Simulation summary

Nb5S2 (space group P-1, No. 2), neutral S monovacancy, 28-site supercell | DFT (r2SCAN) | electronic DOS in a window of about ±0.4 eV centered on the Fermi energy: 0.671 states/eV per atom